Task: estimate the HSE06 result for germanium at the sulfur position (Ge(S)) in stibnite Sb2S3 in Pnma (Wyckoff position 4c, coordinated by 3 Sb at an average distance of 2.75 Å).
Answer: nearest-neighbour distance dNN of Ge (neighbour: Sb), charge -2 2.69 Å and Δr(Ge) from the lattice site, q = -2 0.26 Å